Simulation summary

SevenNet-l3i5 (machine-learned potential) predicts that Ba2PVN4 (space group P4mm, tetragonal) (remark: without LO-TO splitting) has a highest phonon wavenumber at q = 0 (without LO–TO splitting) of 738 cm-1. PBEsol predicts that SrMn2F6 (space group P-31m, trigonal) (remark: without LO-TO splitting) has a highest phonon wavenumber at q = 0 (without LO–TO splitting) of 417 cm-1. SevenNet-l3i5 (machine-learned potential) predicts that Mn2Zr2CGe2 (space group I4/mmm) (remark: without LO-TO splitting) has a highest phonon wavenumber at q = 0 (without LO–TO splitting) of 525 cm-1. r²SCAN+rVV10 gives C10H22MnN4O16P4 (space group P-1, triclinic) (remark: without LO-TO splitting) a highest phonon wavenumber at q = 0 (without LO–TO splitting) of 3682 cm-1.